| Formula | Symmetry | Theory | ωp (E ∥ a) [eV] | Plasma frequency ωp along c [eV] |
|---|---|---|---|---|
| Hf2ZrC2 | R-3m | PBEsol + SOC | 3.6 | 2.7 |
| PrOs₂Si₂ | I4/mmm, no. 139 | r2SCAN | 4.0 | 5.9 |